Calculated properties

Sn [P43212] | PET-OMat-S (machine-learned potential) | relative energy (diamond lattice taken as zero): 52.37 meV atom⁻¹
wurtzite cadmium telluride, started as wurtzite | DFT-PBEsol | elastic tensor component C33: 71.54 GPa | elastic tensor component C44: 11.81 GPa | νH: 0.351 | isotropic aggregate VP: 3.217 km s⁻¹ | speed of sound (shear waves, polycrystal): 1.540 km s⁻¹ | elastic Debye temperature θD: 158.8 K; vs experimental value: CdTe (cubic, F-43m): Debye temperature 160 K; CdTe (zincblende, F-43m): Poisson's ratio 0.41, longitudinal speed of sound 3.4 km/s (300 K), transverse speed of sound 1.7 km/s (300 K)
trigonal Cl3 I3 In1 Sb1 [P3] | PBE+D3(BJ) | cell volume per atom: 34.4 Å3/atom
rhombohedral K1 Li1 Nb2 S6 [R32] | DFT-PBEsol | formation energy: -0.94 eV/atom
PtTe2 [P-3m1], -0.5% biaxial strain in the (10-10) plane | MACE-MPA-0 (machine-learned potential) | lowest optical phonon frequency at Γ (imaginary shown as negative): 99.78 cm-1
orthorhombic As1 B1 In2 P2 [Imm2] | DFT (LDA) | G_VRH: 47.06 GPa | Hill Young's modulus EH: 119.3 GPa | νH: 0.267 | empirically predicted hardness HV: 7.106 GPa | isotropic aggregate VP: 5.369 km s⁻¹
YLuSi2O7 [C2] | MACE-MPA-0 (machine-learned potential) | G_VRH: 63.67 GPa | Hill Young's modulus EH: 166.1 GPa
monoclinic In1 Na5 S4 [P2₁/m], +1.5% biaxial strain in the (010) plane | DFT-PBEsol | unit cell dimension a: 6.801 Å | cell parameter along the b axis: 8.643 Å | unit-cell parameter c: 7.924 Å | mass per unit volume: 2.553 g/cm3 | ⟨dNN⟩: 2.623 Å | distance from indium to the closest atom in its first coordination shell: 2.472 Å
monoclinic Cd5 O7 Zn2 [C2/m] | SevenNet-l3i5 (machine-learned potential) (remark: without LO-TO splitting) | top zone-centre optical mode: 437 cm-1
rhombohedral Al1 Ga2 O6 Sc1 [R3] | hybrid DFT (HSE06) | calculated smallest valence-to-conduction band gap at the same k-point: 5.194 eV
rhombohedral Al1 Ga2 In2 Sb5 [R3m], -0.75% biaxial strain in the (0001) plane | DFT (r2SCAN) | total energy per atom referenced to zero strain: 1.171 meV atom⁻¹ | mean in-plane normal stress in the tension-positive convention: -0.811 GPa
hexagonal C1 N4 Ta2 W3 [P-6m2] | DFT-PBEsol | N(E) within ~0.2 eV of EF: 0.405 states/eV per atom | G_VRH: 180.8 GPa | Hill Young's modulus EH: 467.0 GPa | elastic tensor component C11: 643.6 GPa | elastic tensor component C12: 212.6 GPa | elastic tensor component C13: 227.3 GPa